First-principles data

Q: What does HSE06 (partly with r²SCAN force constants) + T-matrix and Boltzmann transport give for arsenic replacing oxygen (As<sub>O</sub>) in GaInZnO<sub>4</sub> (R3m, rhombohedral) (1×10^20 uncharged defects per cm³, each with 1 unpaired electron, at O positions with 1 Ga and 3 Zn in the first shell, ordered lattice) (remark: the same calculation in r2SCAN missed its lab check; leaves out scattering by the defect's spin or reorientation; the real, disordered material conducts heat much less well)?
A: The mean phonon-defect scattering rate from the force-constant change alone (0.5 THz) is 0.20 ns⁻¹, the mean phonon-defect scattering rate from the force-constant change alone (1 THz) is 4.9 ns⁻¹, the mean phonon-defect scattering rate from the force-constant change alone (1.5 THz) is 71 ns⁻¹, the mean phonon-defect scattering rate from the force-constant change alone (2 THz) is 190 ns⁻¹, the mean phonon-defect scattering rate from the force-constant change alone (3 THz) is 90 ns⁻¹ and the mean phonon-defect scattering rate from the force-constant change alone (4 THz) is 82 ns⁻¹.

Q: What does r²SCAN + T-matrix and Boltzmann transport give for silver replacing zinc (Ag<sub>Zn</sub>) in wurtzite ZnO (P6<sub>3</sub>mc, hexagonal) (charge state -1, free-carrier scattering neglected, defect concentration 1 × 10²⁰ cm⁻³) (remark: this method missed its lab check on dopants that give free carriers; the defect's scattering is probably a little low; the longest shear waves are probably too slow; rough, as an atom is too loosely held to be harmonic)?
A: The mean phonon-defect scattering rate from the force-constant change alone (0.5 THz) is 0.15 ns⁻¹ and the mean phonon-defect scattering rate from the force-constant change alone (1 THz) is 2.9 ns⁻¹.